[HSE03] SnSiO₄ in P6₃mc, same cell size and shape as GeSiO₄: calculated band gap = 5.78 eV
[PBE] GaHg in P2₁3, +2% strain along the [001] axis, no transverse cell relaxation: calculated band gap = 0.00 eV